Computed values

LAK on r2SCAN geometries run on amorphous Ga-Zn-O with Ga:Zn = 2:1, O atom (bonded to 2 Ga and 1 Zn at 1.84 to 1.94 Å) (the highest in coupling of 3 such), pristine, quenched model 5 (remark: such values missed their lab check; a learned potential made the glass) finished: electric quadrupole coupling constant C_Q of the O-17 nucleus = 5.39 MHz
r2SCAN with a full core hole run on amorphous 2:2:1 indium-gallium-zinc oxide, O atom (neighbours Zn at 2.06 Å (which has 4 O), In at 2.13 Å (5 O), In at 2.13 Å (5 O), In at 2.19 Å (6 O)), undefected host, quenched structure no. 5, broadening width 1 eV, energies corrected to reproduce the experimental peak in ZnO (remark: such values missed their lab check; a learned potential made the glass) finished: O K-edge absorption threshold (taken at a cross-section of 0.25 Mb) = 531.80 eV, normalized first moment of the O K-edge XAS spectrum over 528–548 eV = 538.24 eV, O K-edge XAS peak position (1st of 2 peaks) = 533.3 eV, energy of the 2nd of 2 maxima in the oxygen K-edge X-ray absorption spectrum = 536.3 eV